DFT results

[rev-vdW-DF2] loss of one Cl atom from adsorbed Al(CH3)2ClI to the surface, forming Al(CH3)2I* and Cl*, on Al-terminated CuAl2(001) (θ phase) (remark: this method puts whole depositions too far uphill): ΔE_rxn (species adsorbed separately) = -0.02 eV
[r2SCAN+rVV10//rev-vdW-DF2] reaction Ti(CH3)* + H* → Ti* + CH4* on Si-terminated TiSi(210) (axes b < c < a) (remark: this method puts whole depositions too far uphill): ΔE_rxn (species adsorbed separately) = 0.26 eV
[rev-vdW-DF2//r2SCAN+rVV10] Cu2O(100) with 5.6×10¹⁴ cm⁻² bridging OH (copper native oxide model), reaction pyridine → C5H4N* + H* (by C-H scission), 1.43 nm² supercell (remark: not checked against measurements): reaction energy from the separated reactants to the adsorbed products, with the surface annealed = -0.30 eV
[optB88-vdW//r2SCAN+rVV10] clean Cu(111), reaction HfCp(NMe2)3 → Hf(C5H5)(NMe2)2* + NMe2* (HfCp(NMe2)3 = (cyclopentadienyl)tris(dimethylamido)hafnium) at a full inhibitor layer of pyrrole (bound by pyrrole → C4H4N* + ½ H2; 4.0 per nm²), less one molecule per cell,, 1.48 nm² supercell (remark: not checked against measurements; a surface atom is drawn up, over an unknown barrier; the inhibitors move aside, over an unknown barrier): reaction energy to the adsorbed products, relative to the separated reactants = -0.73 eV
[optB88-vdW//rev-vdW-DF2] reaction PhMe* → cyclo[C(CH2)CHCHCHCHCH]* + H* on Mo(110) (remark: not checked against measurements): ΔE_rxn (species adsorbed separately) = -0.66 eV
[rev-vdW-DF2 on r2SCAN+rVV10 geometries] amorphous hydrogenated silicon carbide (a-SiC:H) containing 42 at.% hydrogen (Si40C44H60 model), reaction Si-Si + HCl → Si-Cl + H-Si of one molecule with one Si-Si bond, one typical scissile bond of 2.4 Å, first coordination shell of the attacked Si: 1 H, 1 C, 2 Si, of the leaving Si: 3 C, 1 Si at 89°, 111° and 119° from the bond (remark: the same calculation in r2SCAN+rVV10 missed its lab check on reaction energies; the glass is a bond-switching model): energy change on reaction, starting from the free gas and the gas-free glass (negative when favoured) = 0.70 eV
[rev-vdW-DF2] H2* dissociation to 2 H* on Rh(211) (remark: not checked against measurements): ΔE_rxn (species adsorbed separately) = -0.54 eV
[r2SCAN+rVV10//rev-vdW-DF2] reaction Co(tmeda)Cl* → CoCl* + tmeda* on Si-terminated CoSi2(111), tmeda: tetramethylethylenediamine (remark: this method puts whole depositions too far uphill): ΔE_rxn (species adsorbed separately) = -0.15 eV
[RPBE//r2SCAN+rVV10] Ge(110), with one H on each top Ge atom, etch step (*Ge)(*GeH)2GeH + HCl(g) → (*Ge)(*GeH)2GeCl + H2(g) (HCl replacing H), 1.36 nm² cell (remark: not checked against measurements; a state may be no true minimum): adsorbed product complex energy with respect to the isolated reactants = -0.49 eV, desorption energy of the gas-phase product = 0.01 eV
[r2SCAN+rVV10//rev-vdW-DF2] loss of one O atom from adsorbed CF2O to the Ir(111) surface, leaving CF2* and O* (remark: not checked against measurements): ΔE_rxn (species adsorbed separately) = 0.03 eV
[r2SCAN+rVV10//rev-vdW-DF2] BHOC(CH3)(CHC(CH3)(O))* → acac* + BH* on Co(0001), acac: acetylacetonate (remark: not checked against measurements): ΔE_rxn (species adsorbed separately) = 0.51 eV
[HSE06-D3(BJ)//r2SCAN+rVV10] otherwise H-covered Ge(001)-2×1, with its top layer of Si, reaction Cl* + H* → HCl(g) (recombinative desorption) at neighbouring atoms of two dimers in one row (Si-Cl and Si-H), 2.56 nm² cell (remark: not checked against measurements; a state with two lone dangling bonds may have a lower, spin-polarized form): reaction energy ΔEr to the isolated products = 3.14 eV, pre-desorption reaction energy (to adsorbed products) = 2.88 eV, desorption energy of the gaseous product = 0.26 eV
[HSE06-D3(BJ)//r2SCAN+rVV10] Si(111) terminated with one H per outermost Si atom, etch step H(g) → H (on its neighbour Si), with none of the surface's bonds parted (the first reaction of H• near the Si-Si back bond of (*Si)3SiH), 1.15 nm² surface cell (remark: not checked against measurements): energy of reaction, separated reactants to product = -0.33 eV
[optB88-vdW//r2SCAN+rVV10] non-crystalline Si3N4 with 4.3 surface NH2 and 4.3 surface NH per square nanometer, reaction NH2* + OctPO3H2 → C8H18O3P* + NH3 (OctPO3H2 = octylphosphonic acid), 2.33 nm² supercell (remark: not checked against measurements; its edge-sharing tetrahedra may be unusually reactive; one patch of a glass that a learned potential made; other bonds change too; the slab has a lower form): reaction energy to the adsorbed products, relative to the separated reactants = -2.27 eV, overall reaction energy, separated reactants to separated products = -1.46 eV, desorption energy of the gaseous by-product = 0.81 eV
[RPBE//rev-vdW-DF2] the reaction SiClF2* → SiF2* + Cl* on Si-terminated tetragonal MoSi2(112) (remark: not checked against measurements): ΔE_rxn (species adsorbed separately) = 0.01 eV
[rev-vdW-DF2] the reaction cyclo[CH(O)CHCHCHCHCH]* → C6H6* + O* on Ru(10-15) (remark: not checked against measurements): ΔE_rxn (species adsorbed separately) = -1.36 eV
[RPBE//r2SCAN+rVV10] clean GaN(10-10), etch step HF(g) → F (on 1 Ga) + H (on 1 N) (HF splitting its H-F bond, starting over Ga and N), 0.99 nm² surface cell (remark: not checked against measurements): relative energy of the product (separated reactants = 0) = -2.25 eV
[rev-vdW-DF2//r2SCAN+rVV10] amorphous HfO2 with 6.7 OH per nm², reaction MoO2Cl2 → MoO2Cl* + Cl* at a full inhibitor layer of acetylacetone (enol) (bound by Hacac + OH* → C5H7O2* + H2O; 3.3 per nm²), 1.19 nm² cell (remark: not checked against measurements; a surface atom is drawn up, over an unknown barrier; one patch of a glass that a learned potential made): reaction energy to the adsorbed products, relative to the separated reactants = -0.12 eV
[rev-vdW-DF2] the reaction Ta(NH3)Cl4* → Ta(NH3)Cl3* + Cl* on N-terminated ε-TaN(10-11) (remark: this method puts whole depositions too far uphill): ΔE_rxn (species adsorbed separately) = -1.08 eV
[r2SCAN+rVV10//rev-vdW-DF2] Ru(PF3)* dissociation to Ru* + PF3* over Al-terminated RuAl(100) (remark: this method puts whole depositions too far uphill; an adsorbate has partly split): ΔE_rxn (species adsorbed separately) = 0.49 eV
[rev-vdW-DF2] reaction dmap* → CH3N(CH2)CH2CH(CH3)O* + H* on Ni-terminated δ-Ni2Si(100) (axes b < a < c), dmap: 1-dimethylamino-2-propoxide (remark: not checked against measurements): ΔE_rxn (species adsorbed separately) = 0.41 eV
[optB88-vdW//rev-vdW-DF2] reaction C2* → 2 C* on Si-terminated C54-TiSi2(111) (remark: not checked against measurements; the surface itself rearranges): ΔE_rxn (species adsorbed separately) = -0.62 eV
[HSE06-D3(BJ)//r2SCAN+rVV10] non-crystalline SiO2 with 4.1 surface OH groups per square nanometer, reaction Ru(acac)2(CO)2 → Ru(acac)2(CO)* + CO (Ru(acac)2(CO)2 = bis(acetylacetonato)dicarbonylruthenium) at a full inhibitor layer of acetic acid (bound by AcOH + OH* → C2H3O2* + H2O; 3.4 per nm²), 1.45 nm² supercell (remark: not checked against measurements; one patch of a glass that a learned potential made; the slab has a lower form): reaction energy to the adsorbed products, relative to the separated reactants = 1.03 eV
[r2SCAN+rVV10//rev-vdW-DF2] the reaction Ta(CH3C(CH2)(CH3)N)(N(CH3)2)3* → Ta(N(CH3)2)3* + CH3C(CH2)(CH3)N* on Si-terminated TaSi2(10-12) (remark: this method puts whole depositions too far uphill): ΔE_rxn (species adsorbed separately) = -1.53 eV
[optB88-vdW//r2SCAN+rVV10] amorphous Al2O3 with 7.2 OH per nm², reaction O-H* + MoCl5 → O-MoCl4* + HCl, 1.11 nm² cell (remark: not checked against measurements; one patch of a glass that a learned potential made; other bonds change too; the slab has a lower form): reaction energy to the adsorbed products, relative to the separated reactants = -2.06 eV, overall reaction energy, separated reactants to separated products = -1.50 eV, desorption energy of the gaseous by-product = 0.56 eV
[RPBE//rev-vdW-DF2] *SiClF2 → *SiClF + *F on NbSi2(10-12) (Si-terminated) (remark: not checked against measurements): ΔE_rxn (species adsorbed separately) = 0.15 eV
[RPBE//rev-vdW-DF2] surface reaction Mo(HF)N(ads) → MoN(ads) + HF(ads) on Mo/N-terminated β-Mo2N(001) (remark: this method puts whole depositions too far uphill): ΔE_rxn (species adsorbed separately) = 0.33 eV
[rev-vdW-DF2] reaction Ti(N(CH3)2)2(NH)Cl2* → Ti(N(CH3)2)2(HCl)NCl* on N/Ti-terminated TiN(100) (remark: this method puts whole depositions too far uphill): ΔE_rxn (species adsorbed separately) = 1.69 eV
[r2SCAN+rVV10//rev-vdW-DF2] surface reaction CH3NCCH2_ads → CH3N_ads + CH2C_ads at the Al/Sc-terminated (111) surface of Al3Sc (remark: not checked against measurements): ΔE_rxn (species adsorbed separately) = -0.58 eV
[r2SCAN+rVV10//rev-vdW-DF2] loss of one Br atom from adsorbed WBr2 to the W(110) surface, leaving WBr* and Br* (remark: this method puts whole depositions too far uphill): ΔE_rxn (species adsorbed separately) = -0.11 eV
[RPBE//rev-vdW-DF2] elementary step *SiCl2N(C(CH3)(NCH(CH3)2))(CH(CH3)2) → *iPr-amd + *SiCl2 on CoSi(100) (Co/Si-terminated), iPr-amd: N,N'-diisopropylacetamidinate (remark: not checked against measurements): ΔE_rxn (species adsorbed separately) = -0.46 eV
[r2SCAN+rVV10//rev-vdW-DF2] the reaction (Cp)* → cyclo[CCHCHCHCH]* + H* on Ru/Si-terminated CsCl-type RuSi(110) (remark: not checked against measurements): ΔE_rxn (species adsorbed separately) = 0.33 eV